Simulation summary

Within DFT-PBEsol, SrCu3 in R-3m is found to have a near-Fermi-level density of states (DOS, window half-width ≈ 0.4 eV) of 0.407 states/eV per atom.
A neutral vanadium vacancy (Vac_{V}) in VSnS3Te in P3m1 (24-atom cell) was studied in rVV10, where its near-Fermi-level density of states (DOS, window half-width ≈ 0.4 eV) equals 0.375 states/eV per atom, its spin polarization near EF equals 53.00 %, its net spin magnetization integrated over the cell equals 1.869 μ_B and its maximum spin magnetic moment on a single atom equals 0.747 μ_B.
Co3Pd2 in P3m1 was studied in TM, where its near-Fermi-level density of states (DOS, window half-width ≈ 0.4 eV) equals 0.902 states/eV per atom, its spin polarization near EF equals -62.21 % and its maximum spin magnetic moment on a single atom equals 1.971 μ_B.
Ir on the Co site (Ir_{Co}) (site 1 of 3) in Co6Pd in R-3m (16.7% Ir) was studied in DFT (LDA), where its near-Fermi-level density of states (DOS, window half-width ≈ 0.4 eV) equals 1.305 states/eV per atom, its spin polarization near EF equals -38.22 %, its net spin magnetization integrated over the cell equals 8.451 μ_B and its maximum spin magnetic moment on a single atom equals 1.710 μ_B.
AmSb in R-3m was studied in PBEsol+SOC, where its near-Fermi-level density of states (DOS, window half-width ≈ 0.4 eV) equals 1.986 states/eV per atom, its maximum spin magnetic moment on a single atom equals 5.951 μ_B and its largest orbital moment magnitude on any atom equals 1.081 μ_B.
Within DFT-r2SCAN, a neutral N interstitial in Ca4Pd2N in I4/mmm (35-atom cell) is found to have a near-Fermi-level density of states (DOS, window half-width ≈ 0.4 eV) of 0.343 states/eV per atom.
SrMg2Zn2Ge2 in R-3m was studied in DFT-PBEsol, where its near-Fermi-level density of states (DOS, window half-width ≈ 0.4 eV) equals 0.243 states/eV per atom.
Within DFT-PBEsol, a neutral Ba vacancy (V_{Ba}) (site 2 of 2) in 6H-BaFeO3 in P6_3/mmc (30-atom cell) is found to have a near-Fermi-level density of states (DOS, window half-width ≈ 0.4 eV) of 0.332 states/eV per atom, a spin polarization near EF of -4.46 %, a net spin magnetization integrated over the cell of 20.38 μ_B and a maximum spin magnetic moment on a single atom of 3.469 μ_B.
Within DFT (LDA), MgZrPdZn in F-43m is found to have a near-Fermi-level density of states (DOS, window half-width ≈ 0.4 eV) of 0.515 states/eV per atom.
NbWS3Se in P1 was studied in rev-vdW-DF2, where its near-Fermi-level density of states (DOS, window half-width ≈ 0.4 eV) equals 0.486 states/eV per atom.
Within BEEF-vdW, Ge substituting for Si (next to 3 Hf and 6 Pt) in Hf3Pt4Si4 in C2/m (1 in 12) is found to have a near-Fermi-level density of states (DOS, window half-width ≈ 0.4 eV) of 0.327 states/eV per atom.
Within HSE12, HfZr6In in P4/mmm is found to have a near-Fermi-level density of states (DOS, window half-width ≈ 0.4 eV) of 0.809 states/eV per atom.
Within DFT-r2SCAN, CaYAgIn in F-43m is found to have a near-Fermi-level density of states (DOS, window half-width ≈ 0.4 eV) of 0.484 states/eV per atom.
Within TPSS, YZrN2 in P4/mmm is found to have a near-Fermi-level density of states (DOS, window half-width ≈ 0.4 eV) of 0.237 states/eV per atom.
Within DFT-PBEsol, Co on the Fe site (Co_{Fe}) (site 1 of 2) in ε′-FeH (6.25% Co) is found to have a near-Fermi-level density of states (DOS, window half-width ≈ 0.4 eV) of 0.590 states/eV per atom, a spin polarization near EF of -8.08 %, a net spin magnetization integrated over the cell of 29.35 μ_B and a maximum spin magnetic moment on a single atom of 2.001 μ_B.
Neutral Ag on the Ca site (Ag_{Ca}) in Ca2AgGa3Al4 in P-4m2 (30-atom cell) was studied in r2SCAN+SOC, where its near-Fermi-level density of states (DOS, window half-width ≈ 0.4 eV) equals 0.255 states/eV per atom.
Pt on the Pd site (Pt_{Pd}) (site 2 of 2) in Pd2Al in Pnma (1 in 16) was studied in DFT-HSE06, where its near-Fermi-level density of states (DOS, window half-width ≈ 0.4 eV) equals 0.286 states/eV per atom.
Within r2SCAN+D3(BJ), Cd on the Sn site (Cd_{Sn}) in Zr6AuSn in Pm-3 (1 in 4) is found to have a near-Fermi-level density of states (DOS, window half-width ≈ 0.4 eV) of 0.819 states/eV per atom.
Within DFT-HSE06, HfW11Mo9C21 in P31m is found to have a near-Fermi-level density of states (DOS, window half-width ≈ 0.4 eV) of 0.176 states/eV per atom.
Within DFT-r2SCAN, NbFeSe2 in P21/c is found to have a near-Fermi-level density of states (DOS, window half-width ≈ 0.4 eV) of 0.359 states/eV per atom, a spin polarization near EF of -17.92 % and a maximum spin magnetic moment on a single atom of 2.570 μ_B.
MgPt3 in Pm-3m was studied in MS2, where its near-Fermi-level density of states (DOS, window half-width ≈ 0.4 eV) equals 0.718 states/eV per atom.
Neutral H in an interstitial position (H_{i}) in WMo2VSe8 in Pmm2 (24-atom cell) was studied in r2SCAN-L, where its near-Fermi-level density of states (DOS, window half-width ≈ 0.4 eV) equals 0.250 states/eV per atom.
A neutral Ge vacancy (V_{Ge}) (site 5 of 5) in ordered Sn0.125Ge0.875 in C2/m (32-atom cell) was studied in DFT-HSE06 (remark: doubtful: a label or description may not fit the structure that was computed), where its near-Fermi-level density of states (DOS, window half-width ≈ 0.4 eV) equals 0.140 states/eV per atom.
Within DFT-PBEsol, Sr on the Ba site (Sr_{Ba}) in BaPd2SnSb in P-1 (1 in 6) is found to have a near-Fermi-level density of states (DOS, window half-width ≈ 0.4 eV) of 0.505 states/eV per atom.